| Formula | Symmetry | System | Functional | Remark | Result |
|---|---|---|---|---|---|
| Ag2In2Se3S | Pc | - | HSE12s | doubtful: it includes the strain energy of another functional's geometry | E_mix (ref. AgInS2 and AgInSe2, both Pna21) 0.625 meV per atom |
| Y4Ir2Pd | R-3m | (10-11) surface, 12.3 Å film | r²SCAN | - | surface energy σ 1.41 J m-2 |
| InAl3SbAs3 | Pmm2 | - | GGA-PBEsol | - | calculated Eg 0.72 eV |
| Mg4RhAg | P4/mmm | Cu substituting for Ag, 1 in 4 | r²SCAN | doubtful | DOS within ~0.4 eV of EF 0.276 states/eV per atom |
| In2S3 | Cmc2_1 | nanosheet, 1L | r²SCAN+D3(BJ) | doubtful | mh* (harmonic average over directions) 1.517 m0 |
| IrBi2 | C2/m | - | SevenNet-l3i5 (machine-learned potential) | without LO-TO splitting | highest phonon wavenumber at q = 0 (without LO–TO splitting) 138 cm^-1 |
| SrFe12O19 | P6_3/mmc | v_Fe^× defect (site 1 of 5), pure-element reservoirs, 64-atom supercell | GGA-PBEsol | doubtful | E_form 2.23 eV |
| SrBe2N2 | I4/mcm | - | PBEsol+D3(BJ) | - | calculated smallest valence-to-conduction band gap at the same k-point 1.884 eV |